When K3Sn5Cl3F10 (space group Cmcm, no. 63) is calculated with r²SCAN+rVV10, the effective mass of electrons along the crystallographic c axis is 0.67 m_0, the m_e* along a is 0.79 m_0 and the electron effective mass along b is 5.4 m_0.
When RhSbO4 (space group Imma) is calculated with r2SCAN, the zz component of the Rh electric-field-gradient tensor in its principal axis system is 3.41 ×10²¹ V/m², the EFG asymmetry parameter η at the Rh site is 0.07, the zz component of the Sb electric-field-gradient tensor in its principal axis system is -16.8 ×10²¹ V/m², the EFG asymmetry parameter η at the Sb site is 0.61, the modulus of the antimony nuclear quadrupole coupling e²Qq/h is 221 MHz and the highest nuclear quadrupole resonance frequency of antimony is 62.2 MHz.
When Sc3SiN (space group P4/mbm, no. 127) is calculated with r2SCAN, the ħω_p (intraband, unscreened) is 3.07 eV, the energy of the lowest plasmon mode is 15.06 eV, the absorptance averaged over the solar spectrum in the opaque limit is 56 %, the luminous transmittance T_lum for a 10 nm thin film is 38 %, the spectral width of the indefinite-permittivity range is 0.00 eV and the average interband ε₂ between 800 and 2500 nm is 17.
We ran r2SCAN on BiBSe3O9 (space group P21/c) and found that its electron effective mass along b is 1.3 m_0, its electron m* at 26° relative to the a–b plane normal is 2.8 m_0 and its electron effective mass m_e* at 15° to [10−1] is 9.1 m_0.
We ran r2SCAN on K3LiIrO4 (space group C2/c, no. 15) and found that its magnitude of the Ir spin magnetic moment with spin-orbit coupling is 1.13 Bohr magnetons and its magnitude of the O spin magnetic moment with spin-orbit coupling is 0.26 Bohr magnetons.
We ran r²SCAN+rVV10 on yellow-phase rubidium triiodoplumbate and found that its occupied I 5p band centre relative to the VBM is -1.43 eV.
We ran r²SCAN shifted to the HSE06 gap on LiIrAg2H6 (space group P-3m1, no. 164) and found that its RI (long-wavelength limit) is 2.06, its electronic dielectric constant is 4.23, its refractive index at 589 nm is 2.13, its birefringence in the long-wavelength limit is 0.246, its birefringence value (Δn) at λ = 589 nm is 0.288 and its threshold energy for direct absorption of 1 per micrometer is 3.98 eV.
We ran HSE06 on xenotime holmium(III) phosphate (remark: 4f levels left out) and found that its calculated band gap E_g is 8.06 eV.